Computed values

crystal & symmetry & theory & result \\
\hline
Cr$_{5}$Mn & Cmmm, No. 65 & DFT (r2SCAN) & net moment 0.00 μB/atom \\
Yb$_{2}$CuPo$_{2}$O$_{6}$(SO$_{4}$)$_{2}$ & P-1, No. 2 & r2SCAN+U & largest spin moment within a sphere 0.94 μB \\
K$_{2}$Y$_{2}$NpO$_{6}$ & C2/m, No. 12 & r2SCAN shifted to the HSE06 gap & onset of direct absorption at 1 per μm 4.68 eV; calculated onset above band gap 1.07 eV; onset of direct absorption at 10 per μm 6.69 eV; direct absorption at 589 nm 0.00 per μm; efficiency of an ideal solar cell 0.5 μm thick by direct absorption 0.1 % \\
Ca$_{3}$Cd$_{2}$Ga & P-3m1, No. 164 & DFT (r2SCAN) & colour CIELAB (L*) 78; colour CIELAB (a*) 5; colour CIELAB (b*) -4; colour CIELAB (C*) 6 \\
BaAg$_{2}$CrS$_{4}$ & I222, No. 23 & DFT (r2SCAN) & effective density of valence states at 300 K 8.3e+18 per cm³; distance to the next valence band of its spin 1.42 eV; distance to the valence top of the other spin 0.01 eV \\
Cu$_{3}$Ag & P2$_{1}$/m, No. 11 & DFT (r2SCAN) & nearest neighbours (Cu–Cu) 2.45 Å; nearest neighbours (Cu–Ag) 2.63 Å \\
Tb(OH)$_{2}$Cl & P2$_{1}$/m, No. 11 & DFT (r2SCAN) & field gradient Vzz (Cl) -4.42 ×10²¹ V/m²; field gradient's asymmetry (Cl) 0.54; quadrupole coupling size (Cl) 8.74 MHz; highest NQR line (Cl) 4.58 MHz \\
Sc$_{3}$Co$_{2}$Ni & P4/mmm, No. 123 & DFT (r2SCAN) & nearest neighbours (Sc–Co) 2.69 Å; nearest neighbours (Sc–Ni) 2.74 Å \\